crystal  symmetry  case  measured  theory  remark  result
NaNbO3  P-1  -  NaNbO3 (orthorhombic, Pbcm): formation enthalpy -1287 kJ/mol (298 K)  DFT-PBEsol  -  enthalpy of formation -2.51 eV per atom
SnAs2O5  C2/c  -  -  DFT-r2SCAN  -  density 5.25 g/cm³; ΔE vs. competing phases 59 meV per atom; cohesive energy (E_coh) 4.33 eV per atom
potassium manganese iron oxide (KMn2FeO6)  C2/m  -  -  r2SCAN+U  -  modulus of rigidity 36 GPa; Young's modulus of elasticity 92 GPa
potassium gallium sulfide (K13Ga19S32)  P1  -  -  DFT-HSE06  -  bandgap calculated with spin–orbit coupling (SOC) 3.36 eV
Zn2InGaO5  P63/mmc  -  -  DFT-r2SCAN  -  self-trapping energy E_ST of a hole 0.25 eV; energy of the self-trapped hole level above the valence band maximum 0.65 eV
Zn2Be8Se7S3  P1  -  -  r2SCAN+rVV10  -  hole effective mass in the heaviest direction 1.27 mₑ; energy separation to the next band at the valence band maximum 0.04 eV
Y5ON4  I4/m  -  -  r2SCAN, for its lowest face  -  E_surf 1.18 J/m^2; WF 1.50 eV
FeAl  P4/mmm  -  -  DFT-r2SCAN  -  current spin polarization P (majority minus minority) 0.00 %; ħω_p (minimum over directions) 4.58 eV; maximum directional plasma frequency ω_p,max 4.96 eV; electron mean free path–resistivity product λρ_0 10.6 10⁻¹⁶ Ω m²; minimum ρλ over the transport axes 9.6 10⁻¹⁶ Ω m²; (ρλ)_max (worst axis) 11.1 10⁻¹⁶ Ω m²
rubidium niobium oxide (RbNb4O10)  C2/m  -  -  DFT-r2SCAN  the magnetic order is undecided  largest atom-resolved magnetic moment 0.19 μ_B; net magnetization 0.04 T; spin polarization ratio at the Fermi energy (absolute value) 44 %
LiSrOF  Pnma  -  -  DFT-r2SCAN  -  density 4.13 g/cm³; ΔE vs. competing phases 62 meV per atom; cohesive energy (E_coh) 4.79 eV per atom
intermetallic YNbRu2(210) surface  Fm-3m  -  -  DFT-r2SCAN  -  E_vac − E_F 3.44 eV
Ca5ZnO6  C2/m  -  -  DFT-r2SCAN  -  volume per atom 13.1 Å³ per atom
Cs8BaNi5Te10  Cm  -  -  r2SCAN+rVV10  -  calculated energy band gap 0.76 eV
Sr2Ni2GeP  Cmc21  -  -  DFT-r2SCAN  -  enthalpy of formation -0.77 eV per atom
YZr36Ni11N12  Pmm2  -  -  DFT-r2SCAN  -  modulus of rigidity 79 GPa; Young's modulus of elasticity 203 GPa
silver rhenium oxide (AgReO3)  F-43m  -  -  DFT-r2SCAN  -  bulk modulus K 150 GPa
hafnium zirconium oxide (HfZrO4)  P2/c  -  -  DFT-r2SCAN  -  density 7.47 g/cm³; ΔE vs. competing phases 34 meV per atom; cohesive energy (E_coh) 7.64 eV per atom
cadmium platinum oxide (CdPtO3)  Pnma  -  -  DFT-HSE06  -  calculated energy band gap 1.93 eV
Ba2CdTi2O7  P-421m  (101) surface  -  DFT-r2SCAN  -  E_surf 0.70 J/m^2
Ga2P2HCl  P21/m  -  -  DFT-HSE06  -  calculated lowest direct bandgap 2.44 eV; bandgap calculated with spin–orbit coupling (SOC) 2.33 eV
intermetallic TaFeRuAl  P4/nmm  -  -  DFT-r2SCAN  -  volume per atom 13.6 Å³ per atom
BaZn2As2  P-3m1  -  -  G₀W₀@r2SCAN (with r2SCAN's spin-orbit coupling added)  -  smallest direct bandgap in single-shot GW (G₀W₀) with spin–orbit effects 1.02 eV; smallest vertical gap minus band gap by single-shot GW including spin-orbit effects 0.09 eV
Ti6Zr2N8Te  Cmmm  -  -  DFT-r2SCAN  -  volume per atom 13.5 Å³ per atom
indium tungsten oxide (In2WO4)  Fd-3m  -  -  DFT-r2SCAN  -  enthalpy of formation -1.61 eV per atom